In-Zn-O in the amorphous phase (In:Zn at. ratio 1:3), O atom (bonded to 1 In and 3 Zn; 3.17 Å from the defect) at interstitial H (charge -1; as a hydroxyl; nearest metals Zn at 2.3 Å, Zn at 2.4 Å, Zn at 2.5 Å, Zn at 2.5 Å and Zn at 2.5 Å) by DFT (r2SCAN) (remark: not checked against measurements; a learned potential made the glass; it may ionize in a larger cell; metals trap two of the electrons, and in HSE06 such forms are almost never as stable as charge +1; without the cell's charged background, about 0.2 eV higher per unit of positive charge; with the core hole its sign may differ) → initial-state O 1s binding-energy shift (relative to its element's mean in the defect-free film) 0.39 eV, initial-state O 1s binding-energy shift (relative to the same atom without the defect) 0.20 eV